First-principles data

orthorhombic ordered YTa0.5Nb0.5O4 (C222) | PBE (remark: doubtful: it includes the strain energy of another functional's geometry) | mixing energy relative to YNbO4 and YTaO4 in the I-4m2 structure 0.301 meV/atom
orthorhombic MoTi (Cmmm), (010) facet, 11.7 Å thick film | PBE | avg. NN distance rNN 2.680 Å | film thickness measured between the outermost atomic centers 9.316 Å | shortest interatomic distance 2.676 Å
hexagonal IrMn3 (P63/mmc), (10-10) facet, 8.8 Å thick film | revPBE (remark: doubtful) | N(E) within ~0.2 eV of EF 0.981 states/eV per atom
orthorhombic AsGa3Sb2 (Imm2), (010) facet, 12.9 Å thick film | PBE | avg. NN distance rNN 2.561 Å | film thickness measured between the outermost atomic centers 11.23 Å | shortest interatomic distance 2.474 Å
cubic InN (F-43m), (110) facet, 14.3 Å thick film | RPBE | conduction band minimum below the vacuum level 4.7 eV; vs measured: InN (P63mc): electron affinity 5.8 eV
hexagonal MoNbSe2Te2 (P-6m2), vanadium incorporated on the Nb sublattice, dopant: V, 25% | PBE+D3(BJ) (remark: doubtful) | N(E) within ~0.4 eV of EF 0.459 states/eV per atom | spin polarization ratio near the Fermi energy -13.01 %
body-centered cubic Li, (110) facet, 4.9 Å thick film | PBEsol | avg. NN distance rNN 2.842 Å | film thickness measured between the outermost atomic centers 2.264 Å | shortest interatomic distance 2.842 Å
rhombohedral ordered Na0.75Li0.25Br0.75Cl0.25 (R3m) | PBE | average electron effective mass 0.43 mₑ